[optB86b-vdW] MgIr2In (#225): average DOS within approximately ±0.4 eV of the Fermi level = 0.370 states/eV per atom
[PBEsol] BaLaFeO4 (#107): average DOS within approximately ±0.2 eV of the Fermi level = 0.303 states/eV per atom, near-EF spin polarization = -71.00 %, largest local magnetic moment (spin contribution) = 2.782 μ_B